{"formula": "bare (0001)-oriented β-Si3N4 surface", "case": "Al atom (in C4H10AlO; bonded to O and C, and to 3 N of the surface) of the adsorbed product of the step AlMe2(OiPr) → AlMe(OiPr)* + Me*, adsorbate coverage of 0.67 per nm²", "xc": "PBEsol ΔSCF on r²SCAN+rVV10 geometries", "remark": "its lab check passed, but had no case like this; the surface is metastable, as it has a lower form; its calibration, in a metal, may not carry over; the product may have lower forms", "BE(Al 2p3/2) relative to E_vac of the surface prior to adsorption (single-line experimental calibration) [eV]": 79.72}